According to r²SCAN, VWRu (space group P4/nmm, no. 129) has a worst-axis resistivity scaling figure of merit ρ0 × λ of 15.1 ×10⁻¹⁶ Ω m².